Calculated properties

hybrid DFT (HSE06) gives K2NiF4-type Ba2SnO4 a calculated least direct gap of 4.72 eV and a calculated band gap with spin-orbit coupling of 4.37 eV.
r2SCAN+rVV10 predicts that trigonal Ta2C(01-11) covered by η′-Cu6Sn5(100) has a work of separation of 2.69 J/m², a shortest distance across of 2.02 Å and a contact potential of -0.0421 eV.
r2SCAN+rVV10 predicts that monoclinic Gd3BiO3(001) covered by orthorhombic SrZnO2(100) has a work of separation of 1.50 J/m², a shortest distance across of 2.16 Å and an interface dipole of -0.784 eV.
r2SCAN+rVV10 predicts that scheelite-type SrZnF4(112) covered by hexagonal PrBr3(10-10) has a work of separation of 0.636 J/m², a shortest distance across of 2.16 Å and an interface dipole of 0.834 eV.